Computed values

compound & space group & case & method & result \\
\hline
Cr2PtRh5 & P4/mmm & far pair & r²SCAN & shortest distance between the two Pt atoms 3.801 Å \\
ScMoO$_{4}$F & C2/m & (110) surface plane, 10.5 Å film & PET-OMAD-S (machine-learned potential) & surface energy 0.48 J/m² \\